Simulation summary

We ran GGA-PBEsol on MoSTe (Imma) and found that its E_f is -0.1 eV per atom.
We ran GGA-PBEsol on Fe5Co2Pt (R3m) (+1.5% biaxial strain in the (0001) plane) and found that its lattice parameter a is 4.098 Å, its c-axis length is 19.71 Å, its theoretical density is 10.29 g/cc, its avg. NN distance rNN is 2.391 Å, its minimum first-shell distance around Pt is 2.531 Å and its longest Pt–neighbour distance in the first coordination sphere is 2.885 Å.
When VTeS (P2/m) (no spin) is calculated with HSE06+D3(BJ), the cell volume per atom is 19 Å³/atom.
When LaCdPSe (R-3m) is calculated with GGA-PBEsol, the bulk modulus is 26 GPa.